tetragonal calcium manganese iridium germanide (Ca2MnIr3Ge4) in P-4m2, point defect V_Mn×, under manganese-rich conditions / r2SCAN meta-GGA / energy of formation 0.86 eV
Sc3Pd12Sn in P4/mmm, neutral Sn vacancy, Sn-rich / r2SCAN meta-GGA / energy of formation 3.22 eV
tetragonal yttrium magnesium germanide (Y2MgGe2) in P4/mbm, point defect V_Y×, under yttrium-rich conditions / r2SCAN meta-GGA / energy of formation 3.70 eV
rhombohedral strontium zinc platinum oxide (Sr3ZnPtO6) in R-3c, point defect V_Zn×, under zinc-rich conditions / r2SCAN meta-GGA / energy of formation 4.05 eV
cubic ordered In0.75Ga0.25P in P-43m, point defect V_In×, under indium-rich conditions / r2SCAN meta-GGA (remark: ends as P on In's site beside a vacancy of P) / energy of formation 3.93 eV
monoclinic AgInSeS in Cc, point defect V_Se×, under selenium-rich conditions / r2SCAN+rVV10 / energy of formation 2.09 eV
rhombohedral BaBiO3 in R-3, point defect V_Bi×, Wyckoff 3a, (x, y, z) = (0, 0, 0), Bi-rich chemical potentials / r2SCAN meta-GGA / energy of formation 3.69 eV
hexagonal ordered W0.5Mo0.5Se2 in P-6m2, point defect V_Se×, Wyckoff site 2g, x = 0, y = 0, z = 0.37, selenium-rich environment / r2SCAN+rVV10 / energy of formation 3.03 eV
chalcopyrite BeSiAs2, point defect V_Be×, under beryllium-rich conditions / r2SCAN meta-GGA / energy of formation 2.86 eV
tetragonal intermetallic Ta2NbRh9 in P4/mmm, point defect V_Ta×, under tantalum-rich conditions / r2SCAN meta-GGA / energy of formation 4.60 eV
monoclinic Al4(P2S6)3 in C2, point defect V_P×, 4c position, (x, y, z) = (0.15, 0.18, 0.83), phosphorus-rich environment / r2SCAN+rVV10 (remark: ends as S on P's site beside a vacancy of S) / energy of formation 2.30 eV
tetragonal Cu3AsS4, point defect V_As×, under arsenic-rich conditions / r2SCAN meta-GGA / energy of formation 2.43 eV